First-principles data

1. slab model of the tetragonal Hf0.5Zr0.5O2 (112) surface (P42/nmc, free-standing, 8 cation layers), planes indexed in a 3.6 × 3.6 × 5.2 Å lattice, alternating hafnium and zirconium planes, oxygen adatoms bound as peroxide at 1 per 37 Å² on each face: HSE06 on r²SCAN+rVV10 geometries (remark: not checked against measurements) surface formation energy (mean of both faces, relative to the crystal and free O2 at 0 K) 1.4 J/m2, relative energy ΔE taking the bulk m-phase (P21/c) and isolated O2 at 0 K as zero 532.4 meV per cation, E_rel of the parent crystal (reference: bulk monoclinic P21/c) 124.8 meV per cation, absolute difference in E_vac between the top and bottom surfaces 0.00 eV
2. polar o-phase (Pca21) ZrO2 (001) film with 4 layers of metal ions and vacuum on both sides, polar c axis, F⁻ adsorption on the positive face and F-for-O substitution on the negative face, 1 of each per 27 Å² surface cell: PBEsol on r²SCAN+rVV10 geometries (remark: not checked against measurements) surface formation energy (mean of both faces, relative to the crystal and free HF and H2O at 0 K) 1.0 J/m2, energy measured from bulk monoclinic (P21/c) and reservoirs of free HF and H2O at 0 K 449.2 meV per cation, E_rel of the parent crystal (reference: bulk monoclinic P21/c) 52.3 meV per cation, vacuum level offset ΔE_vac (positive polar face minus negative polar face) -1.05 eV
3. slab model of the tetragonal HfO2 (110) surface (P42/nmc, free-standing, 6 cation layers), HF adsorbed on both surfaces at 2 per 26 Å² each, indexed to lattice parameters 3.6, 3.6 and 5.2 Å: LDA on r²SCAN+rVV10 geometries (remark: not checked against measurements; it may have no barrier to the lower form; only metastable) surface formation energy (mean of both faces, relative to the crystal and free HF at 0 K) -1.3 J/m2, relative energy ΔE taking the bulk m-phase (P21/c) and isolated HF at 0 K as zero -226.9 meV per cation